Within PBE0-D3(BJ)/SMD//B3LYP-D4, Si–Si cleavage through H3PO4-assisted water attack on Si(SiH3)F2-SiH3 (a molecular model of silicon) in aqueous solution (3 further explicit waters, etchant at 1 mol/L, associative path) (remark: this method missed its lab check; the change with temperature is unreliable) is found to have a log10 of the Eyring rate per bond in s⁻¹ (80 °C, 1 mol/L of etchant) of -1.2 and a log10 of the Eyring rate per bond in s⁻¹ (160 °C, 1 mol/L of etchant) of -0.4.

the aqueous cleavage of the Sn-O bond of Sn(OH)3-OGa(OH)2(H2O) (a cluster model of an oxide of In, Ga, Zn or Sn, such as IGZO or ITO) by HF with H3O⁺ (3 further explicit waters, etchant at 1 mol/L, its parts already together, a path on which the metal first binds the new group) was studied in ωB97M-V/C-PCM//B3LYP-D4 (remark: this method missed its lab check; the change with temperature is unreliable; the metal has fewer neighbors than in many solids, so may react far more easily than its film; the metal may hold too few waters; ωB97M-V's barriers on metals are below measured ones; forms with a further bridge, which can be much lower, were left out), where its log10 of the Eyring rate per bond in s⁻¹ (80 °C, 1 mol/L of preassociated etchant) equals 2.1.

Within ωB97M-V/C-PCM//B3LYP-D4, the hydrolysis of the Si-Si bond in Si(OH)2F-SiH3 (a cluster model of silicon) in aqueous solution (3 further explicit waters, in pure water, associative path) (remark: this method missed its lab check; the change with temperature is unreliable) is found to have a log10 of the Eyring rate per bond in s⁻¹ (80 °C, in pure water) of -2.4 and a log10 of the Eyring rate per bond in s⁻¹ (160 °C, in pure water) of -1.1.

the aqueous oxidation of the Ge-Ge bond of GeH(SiH3)2-GeH3 (a cluster model of SiGe) by peracetic acid (3 further explicit waters, etchant at 1 mol/L, one-step oxidation) was studied in LC-ωPBE-D3(BJ)/SMD//B3LYP-D4 (remark: this method missed its lab check; the change with temperature is unreliable; B3LYP-D4 and ωB97M-V disagree, so the saddle may be misplaced; ωB97M-V's barriers for Ge and SiGe are far above those from measured etch rates), where its log10 of the Eyring rate per bond in s⁻¹ (80 °C, 1 mol/L of etchant) equals -15.7.

Within ωB97M-V/C-PCM//B3LYP-D4, the Si-O hydrolysis step in acidic wet etching of low-k OSG (modeled by the Si(CH3)2(OH)-OSiH3 cluster) with aqueous H3O⁺ (3 further explicit waters, etchant at 1 mol/L, associative path) (remark: this method missed its lab check; the change with temperature is unreliable; probably too high, as the hydronium must stay beside the bond) is found to have a log10 of the Eyring rate per bond in s⁻¹ (80 °C, 1 mol/L of etchant) of -3.5 and a log10 of the Eyring rate per bond in s⁻¹ (160 °C, 1 mol/L of etchant) of -2.3.

Within LC-ωPBE-D3(BJ)/SMD//B3LYP-D4, the oxidation of the Ge-H bond in the SiGe cluster model Ge(SiH3)2(OH)-H by aqueous peracetic acid (3 further explicit waters, etchant at 1 mol/L, one-step oxidation) (remark: this method missed its lab check; the change with temperature is unreliable; B3LYP-D4 and ωB97M-V disagree, so the saddle may be misplaced; ωB97M-V's barriers for Ge and SiGe are far above those from measured etch rates) is found to have a log10 of the Eyring rate per bond in s⁻¹ (80 °C, 1 mol/L of etchant) of -10.4.

hydrolytic cleavage of the silicon–germanium bond of the SiGe model compound SiHF2-GeH3 by H2O in an aqueous medium (3 further explicit waters, in pure water, associative path) was studied in DLPNO-CCSD(T)/CBS//B3LYP-D4 plus ωB97M-V/SMD solvation (remark: this method missed its lab check; the change with temperature is unreliable; ωB97M-V's barriers for Ge and SiGe are far above those from measured etch rates), where its log10 of the Eyring rate per bond in s⁻¹ (80 °C, in pure water) equals 1.2 and its log10 of the Eyring rate per bond in s⁻¹ (160 °C, in pure water) equals 2.0.

the reaction in which aqueous F⁻ cleaves the Si-H bond of SiF3-H (3 further explicit waters, etchant at 1 mol/L, associative path) was studied in LC-ωPBE-D3(BJ)/SMD//B3LYP-D4 (remark: this method missed its lab check; the change with temperature is unreliable), where its log10 of the Eyring rate per bond in s⁻¹ (80 °C, 1 mol/L of etchant) equals 1.9.

Within PBE0-D3(BJ)/SMD//B3LYP-D4, the oxidation of Si(SiH3)2(OH)-SiH3 (a cluster analogue of silicon) at its Si-Si linkage by H2O2 plus NH3 in aqueous media (3 further explicit waters, etchant at 1 mol/L, its parts already together, multistep oxidation) (remark: this method missed its lab check; the change with temperature is unreliable) is found to have a log10 of the Eyring rate per bond in s⁻¹ (80 °C, 1 mol/L of preassociated etchant) of 2.8.

Within LC-ωPBE-D3(BJ)/SMD//B3LYP-D4, the Si-N cleavage reaction in silicon nitride wet etching by aqueous H2PO4⁻ (model cluster Si(NHSiH3)3-NH2) (3 further explicit waters, etchant at 1 mol/L, associative path) (remark: this method missed its lab check; the change with temperature is unreliable; ωB97M-V's Si-N barriers are far below those from measured etch rates) is found to have a log10 of the Eyring rate per bond in s⁻¹ (80 °C, 1 mol/L of etchant) of 6.0 and a log10 of the Eyring rate per bond in s⁻¹ (160 °C, 1 mol/L of etchant) of 5.3.

Within ωB97M-V/C-PCM//B3LYP-D4, the aqueous cleavage of the Ge-Si bond of Ge(GeH3)2(OH)-SiH3 (a cluster model of SiGe) by HF (3 further explicit waters, etchant at 1 mol/L, direct path with no adduct) (remark: this method missed its lab check; the change with temperature is unreliable; ωB97M-V's barriers for Ge and SiGe are far above those from measured etch rates) is found to have a log10 of the Eyring rate per bond in s⁻¹ (80 °C, 1 mol/L of etchant) of -13.1.

Within ωB97M-V/C-PCM//B3LYP-D4, HF2⁻ attack on cluster-modeled low-k organosilicate (Si(OSiH3)(CH3)2-OSiH3) in water with Si-O bond rupture (3 further explicit waters, etchant at 1 mol/L, associative path) (remark: this method missed its lab check; the change with temperature is unreliable) is found to have a log10 of the Eyring rate per bond in s⁻¹ (80 °C, 1 mol/L of etchant) of -1.5.

Ge(SiH3)(OH)2–SiH3 + H2O (aqueous Ge–Si cleavage assisted by H3PO4, SiGe cluster model) (3 further explicit waters, etchant at 1 mol/L, direct path with no adduct) was studied in r²SCAN-D4/SMD//B3LYP-D4 (remark: this method missed its lab check; the change with temperature is unreliable; a lower path may exist; ωB97M-V's barriers for Ge and SiGe are far above those from measured etch rates), where its log10 of the Eyring rate per bond in s⁻¹ (80 °C, 1 mol/L of etchant) equals -13.3 and its log10 of the Eyring rate per bond in s⁻¹ (160 °C, 1 mol/L of etchant) equals -10.5.

the aqueous cleavage of the In-O bond of In(OH)2(H2O)-OSn(OH)3 (a cluster model of an oxide of In, Ga, Zn or Sn, such as IGZO or ITO) by acid hydrolysis with H3O⁺ (3 further explicit waters, etchant at 1 mol/L, hydrolysis) was studied in ωB97M-V/C-PCM//B3LYP-D4 (remark: this method missed its lab check; the change with temperature is unreliable; the metal has fewer neighbors than in many solids, so may react far more easily than its film; the metal may hold too few waters; ωB97M-V's barriers on metals are below measured ones; forms with a further bridge, which can be much lower, were left out), where its log10 of the Eyring rate per bond in s⁻¹ (80 °C, 1 mol/L of etchant) equals 2.4 and its log10 of the Eyring rate per bond in s⁻¹ (160 °C, 1 mol/L of etchant) equals 3.9.

Within LC-ωPBE-D3(BJ)/SMD//B3LYP-D4, OH⁻ attack on a Si(OSiH3)2(OH)-OSiH3 cluster representing SiO2 with Si–O bond rupture in aqueous medium (3 further explicit waters, etchant at 1 mol/L, associative path) (remark: this method missed its lab check; the change with temperature is unreliable) is found to have a log10 of the Eyring rate per bond in s⁻¹ (80 °C, 1 mol/L of etchant) of 1.5.

the cleavage of the Si–O bond in Si(OH)3-OH by aqueous HF (1 further explicit water, etchant at 1 mol/L, associative path) was studied in r²SCAN-D4/SMD//B3LYP-D4 (remark: this method missed its lab check; the change with temperature is unreliable), where its log10 of the Eyring rate per bond in s⁻¹ (80 °C, 1 mol/L of etchant) equals 1.1.

Within PBE0-D3(BJ)/SMD//B3LYP-D4, Si-O hydrolysis of Si(OH)3-OHf(OH)3(aq) by H2O (Hf silicate cluster) (3 further explicit waters, in pure water, associative path) (remark: this method missed its lab check; the change with temperature is unreliable; the metal has fewer neighbors than in many solids, so may react far more easily than its film; the metal may hold too few waters; forms with a further bridge, which can be much lower, were left out) is found to have a log10 of the Eyring rate per bond in s⁻¹ (80 °C, in pure water) of 1.3 and a log10 of the Eyring rate per bond in s⁻¹ (160 °C, in pure water) of 3.2.

the wet chemical oxidation of the Ge-Sn bond in GeSn (cluster model Ge(OH)3-SnH3) by HO2⁻ in water (3 further explicit waters, etchant at 1 mol/L, multistep oxidation) was studied in LC-ωPBE-D3(BJ)/SMD//B3LYP-D4 (remark: this method missed its lab check; the change with temperature is unreliable), where its log10 of the Eyring rate per bond in s⁻¹ (80 °C, 1 mol/L of etchant) equals -1.4.

Within r²SCAN-D4/SMD//B3LYP-D4, Si–N bond cleavage by HF together with H3O⁺ in the silicon nitride cluster model Si(NH2)2F-NH2 in aqueous solution (3 further explicit waters, etchant at 1 mol/L, its parts already together, associative path) (remark: this method missed its lab check; the change with temperature is unreliable; a lower path may exist; ωB97M-V's Si-N barriers are far below those from measured etch rates) is found to have a log10 of the Eyring rate per bond in s⁻¹ (80 °C, 1 mol/L of preassociated etchant) of 5.2.

aqueous Si-N scission with F⁻ as the etching species (Si(CH3)3-NHSiH3 cluster for SiCN) (3 further explicit waters, etchant at 1 mol/L, direct path with no adduct) was studied in PBE0-D3(BJ)/SMD//B3LYP-D4 (remark: this method missed its lab check; the change with temperature is unreliable; ωB97M-V's Si-N barriers are far below those from measured etch rates), where its log10 of the Eyring rate per bond in s⁻¹ (80 °C, 1 mol/L of etchant) equals -4.4.

hydrolytic cleavage of the germanium–silicon bond of the SiGe model compound GeH(SiH3)F-SiH3 by H2O in an aqueous medium (3 further explicit waters, in pure water, associative path) was studied in ωB97M-V/C-PCM//B3LYP-D4 (remark: this method missed its lab check; the change with temperature is unreliable; ωB97M-V's barriers for Ge and SiGe are far above those from measured etch rates), where its log10 of the Eyring rate per bond in s⁻¹ (80 °C, in pure water) equals -14.7 and its log10 of the Eyring rate per bond in s⁻¹ (160 °C, in pure water) equals -11.0.

Within r²SCAN-D4/SMD//B3LYP-D4, rupture of the silicon–oxygen bond of the low-k organosilicate model compound Si(CH3)2F-OSiH3 by the combined action of HF and H3O⁺ in an aqueous medium (3 further explicit waters, etchant at 1 mol/L, its parts already together, direct path with no adduct) (remark: this method missed its lab check; the change with temperature is unreliable; a lower path may exist) is found to have a log10 of the Eyring rate per bond in s⁻¹ (80 °C, 1 mol/L of preassociated etchant) of -1.6.

the aqueous cleavage of the Si-O bond of Si(OSiH3)(OH)2-OSiH3 (a cluster model of SiO2) by F⁻ (3 further explicit waters, etchant at 1 mol/L, associative path) was studied in PBE0-D3(BJ)/SMD//B3LYP-D4 (remark: this method missed its lab check; the change with temperature is unreliable), where its log10 of the Eyring rate per bond in s⁻¹ (80 °C, 1 mol/L of etchant) equals 1.1.

Within ωB97M-V/C-PCM//B3LYP-D4, the aqueous cleavage of the Ge-Ge bond of Ge(GeH3)F2-GeH3 (a cluster model of germanium) by OH⁻ (3 further explicit waters, etchant at 1 mol/L, associative path) (remark: this method missed its lab check; the change with temperature is unreliable; ωB97M-V's barriers for Ge and SiGe are far above those from measured etch rates) is found to have a log10 of the Eyring rate per bond in s⁻¹ (80 °C, 1 mol/L of etchant) of -1.4.

the aqueous cleavage of the Ge-O bond of Ge(OH)3-OSiH3 (a cluster model of SiGe's oxide) by HBr (3 further explicit waters, etchant at 1 mol/L, its parts already together, associative path) was studied in r²SCAN-D4/SMD//B3LYP-D4 (remark: this method missed its lab check; the change with temperature is unreliable), where its log10 of the Eyring rate per bond in s⁻¹ (80 °C, 1 mol/L of preassociated etchant) equals 4.6.

Si–N bond cleavage in the silicon nitride cluster model Si(NHSiH3)2F-NHSiH3 by HF with H3PO4 in aqueous solution (3 further explicit waters, etchant at 1 mol/L, its parts already together, associative path) was studied in ωB97M-V/C-PCM//B3LYP-D4 (remark: this method missed its lab check; the change with temperature is unreliable; ωB97M-V's Si-N barriers are far below those from measured etch rates), where its log10 of the Eyring rate per bond in s⁻¹ (80 °C, 1 mol/L of preassociated etchant) equals 3.9 and its log10 of the Eyring rate per bond in s⁻¹ (160 °C, 1 mol/L of preassociated etchant) equals 3.8.

Within LC-ωPBE-D3(BJ)/SMD//B3LYP-D4, aqueous Si-Sn scission with F⁻ as the etching species (SiH2(OH)-SnH3 cluster for SiGeSn) (3 further explicit waters, etchant at 1 mol/L, direct path with no adduct) (remark: this method missed its lab check; the change with temperature is unreliable; a lower path may exist) is found to have a log10 of the Eyring rate per bond in s⁻¹ (80 °C, 1 mol/L of etchant) of 2.6.

the Si(OH)3-NHSi(OH)3 + H2O reaction in aqueous solution (Si–N cleavage, silicon nitride cluster model) (3 further explicit waters, in pure water, associative path) was studied in LC-ωPBE-D3(BJ)/SMD//B3LYP-D4 (remark: this method missed its lab check; the change with temperature is unreliable; ωB97M-V's Si-N barriers are far below those from measured etch rates), where its log10 of the Eyring rate per bond in s⁻¹ (80 °C, in pure water) equals 0.8 and its log10 of the Eyring rate per bond in s⁻¹ (160 °C, in pure water) equals 0.9.

attack by H2O2, with retention of its O–O bond, that ruptures the Sc–O bond of a Sc(OH)2(H2O)-OSc(OH)2(H2O) cluster representing Sc2O3 in aqueous medium (3 further explicit waters, etchant at 1 mol/L, a path on which the metal first binds the new group) was studied in PBE0-D3(BJ)/SMD//B3LYP-D4 (remark: this method missed its lab check; the change with temperature is unreliable; the metal has fewer neighbors than in many solids, so may react far more easily than its film; the metal may hold too few waters; ωB97M-V's barriers on metals are below measured ones; forms with a further bridge, which can be much lower, were left out), where its log10 of the Eyring rate per bond in s⁻¹ (80 °C, 1 mol/L of etchant) equals 7.2.

the aqueous cleavage of the Si-Si bond of Si(BH3⁻)(SiH3)(OH)-SiH3 (a cluster model of silicon with boron) by HF2⁻ (3 further explicit waters, etchant at 1 mol/L, direct path with no adduct) was studied in DLPNO-CCSD(T)/CBS//B3LYP-D4 plus ωB97M-V/SMD solvation (remark: this method missed its lab check; the change with temperature is unreliable; continuum solvation is poor at so high a charge), where its log10 of the Eyring rate per bond in s⁻¹ (80 °C, 1 mol/L of etchant) equals -2.7.

the aqueous cleavage of the Si-C bond of Si(OH)3-C≡CH (a cluster model of a low-k film, as made or after a plasma) by OH⁻ (3 further explicit waters, etchant at 1 mol/L, associative path) was studied in PBE0-D3(BJ)/SMD//B3LYP-D4 (remark: this method missed its lab check; the change with temperature is unreliable), where its log10 of the Eyring rate per bond in s⁻¹ (80 °C, 1 mol/L of etchant) equals 3.1.

Within LC-ωPBE-D3(BJ)/SMD//B3LYP-D4, OH⁻ attack on a Si(GeH3)(OH)2-GeH3 cluster representing SiGe with Si–Ge bond rupture in aqueous medium (3 further explicit waters, etchant at 1 mol/L, associative path) (remark: this method missed its lab check; the change with temperature is unreliable; ωB97M-V's barriers for Ge and SiGe are far above those from measured etch rates) is found to have a log10 of the Eyring rate per bond in s⁻¹ (80 °C, 1 mol/L of etchant) of 3.9.